[DFT-PBEsol] CrB-type ScSi in Cmcm, +2% biaxial strain in the (100) plane: density of states within about 0.2 eV of the Fermi level = 0.567 states/eV per atom, mean Fermi velocity = 4.060 10⁵ m/s, energy relative to the unstrained cell = 9.635 meV/atom, mean in-plane stress, positive in tension = 4.081 GPa
[SCAN] Zr2MnNi2 in Immm, orthorhombic: density of states within about 0.2 eV of the Fermi level = 1.028 states/eV per atom, spin polarisation near the Fermi level = -13.57 %, largest spin moment on one atom = 3.615 μB
[r2SCAN+SOC] LaNiAs2 in P4/nmm, tetragonal, ε_biax = -1% in the (001) plane: density of states within about 0.2 eV of the Fermi level = 0.727 states/eV per atom
[DFT-PBEsol] CsCl-type LuZn, ε_biax = -0.8% in the (001) plane: density of states within about 0.2 eV of the Fermi level = 0.856 states/eV per atom, mean Fermi velocity = 3.939 10⁵ m/s, energy relative to the unstrained cell = 0.693 meV/atom, mean in-plane stress, positive in tension = -0.750 GPa
[DFT (LDA)] Ti3Au in P4/mmm, tetragonal, in the unit cell of Zr3Au: density of states within about 0.2 eV of the Fermi level = 1.466 states/eV per atom, mean Fermi velocity = 1.638 10⁵ m/s
[PBEsol+SOC] Ca2Au4GaGe3 in P-4m2, tetragonal, under an applied pressure of 2 GPa (remark: doubtful: the average over energy may be far from the value at the Fermi level itself, and can even change the other way): density of states within about 0.2 eV of the Fermi level = 0.392 states/eV per atom
[hybrid DFT (HSE06)] WPt3 in Pm-3n, cubic: density of states within about 0.2 eV of the Fermi level = 0.234 states/eV per atom
[DFT (r2SCAN)] LaAgGe2Al in I-4m2, tetragonal: density of states within about 0.2 eV of the Fermi level = 0.346 states/eV per atom